At the r²SCAN on HSE06 geometries level, Co replacing Ti (Co_{Ti}) in anatase TiO₂ in I4₁/amd, #141 (charge +1, spin 1, about Cs symmetry, nucleus: O with 3 Ti at 1.92 to 1.99 Å, 4.22 Å from the atom with the most spin, mean of 2 alike) (remark: a lower, rearranged state exists) shows a ¹⁷O quadrupole coupling constant of -0.97 MHz and a Voronoi spin population of the atom of 0.029 electrons. According to DFT-PBEsol, the band of the bend of OH bonded to two Hf (the lower in wavenumber of 2 such; 2 modes per cell) at the reacting site before the step O-H* + Si2Cl6 → O-Si(SiCl3)Cl2* + HCl (SiCl3 = trichlorosilyl) on hydroxylated (-111) face of monoclinic-phase HfO₂ with singly coordinated OH at 2.3 nm⁻² and bridging OH at 2.3 nm⁻² (1.3 nm² per periodic cell) (remark: not checked against measurements) has a per-cell infrared absorption intensity for light polarized normal to the surface of 43 km/mol.